[HSE06 hybrid DFT] 4H-SiC, complex formed by P at the C position and P at the Si position, 4H polytype, charge +1, spin 1/2, on the hexagonal site of C and the quasi-cubic site of Si, about Cs symmetry, nucleus: Si with 4 C at 1.88 to 1.90 Å, 2.78 Å from the atom with the most spin (remark: this charge is never the stable one; rough, as it's sensitive to the k-mesh; the isotropic part lacks core polarization): isotropic ²⁹Si hyperfine coupling a = -1.45 MHz, axial ²⁹Si hyperfine coupling b (A∥ = a + 2b) = -1.32 MHz
[PBEsol on HSE06 geometries] diamond cubic Si (Fd-3m), Au on Si's site next to interstitial Fe, charge 0, spin 3/2, about Cs symmetry, nucleus: Si with 4 Si at 2.34 to 2.40 Å and 1 Fe at 2.61 Å, 2.61 Å from the atom with the most spin (remark: another electronic state than HSE06's; not a gapped ground state in this method; the isotropic part lacks core polarization): isotropic ²⁹Si hyperfine coupling a = -6.15 MHz, axial ²⁹Si hyperfine coupling b (A∥ = a + 2b) = 1.30 MHz